Computed values

Cs3CrO8 [I-42m] was studied in revTPSS, where its heat of formation equals -1.15 eV atom⁻¹.